Calculated properties

compound & system & method & remark & Fermi-referenced Ru 3d5/2 XPS binding energy calibrated to a single measured peak [eV] & ΔEB(Ru 3d5/2) relative to the substrate line [eV] \\
\hline
clean Ru(0001) surface & surface Ru atom (bonded to H and 9 Ru, and to Ge of the adsorbate; 0.1 Å above the adsorbate-free surface's top heavy atom; one of 3 alike) beside reacted GeH4 (split into GeH (on Ru) and 3 × H (on Ru)), coverage = 0.99/nm2 & RPBE ΔSCF on r²SCAN+rVV10 geometries & its lab check passed, but had no case like this; other products may be lower & 279.67 & -0.33 \\